monoclinic Ti2IrAl5 (space group C2/m, No. 12); DFT-HSE06; formation energy: -0.5 eV/atom